[MACE-MPA-0 (machine-learned potential)] trigonal Hf3TiP4 [P3m1]: elastic constant C44 = 131.0 GPa, Poisson's ratio (Voigt–Reuss–Hill average) = 0.232, longitudinal sound speed in the polycrystalline material = 5.298 km s⁻¹, transverse elastic wave velocity in the polycrystal = 3.130 km s⁻¹, Debye temperature Θ_D from the average sound velocity = 399.4 K
[MACE-MPA-0 (machine-learned potential)] LaZrPd2 [P4/mmm]: elastic constant C44 = 20.16 GPa, Poisson's ratio (Voigt–Reuss–Hill average) = 0.365, longitudinal sound speed in the polycrystalline material = 3.516 km s⁻¹, transverse elastic wave velocity in the polycrystal = 1.619 km s⁻¹, Debye temperature Θ_D from the average sound velocity = 194.5 K